Computed values

Task: estimate the HSE06 result for the tetragonal AuGaSe2(101) surface (space group I-42m, #121) (15.4 Å film).
Answer: average nearest-neighbor distance ⟨d_NN⟩ 2.407 Å, distance between the top and bottom atomic planes of the slab 14.71 Å and minimum atomic pair distance r_min 2.298 Å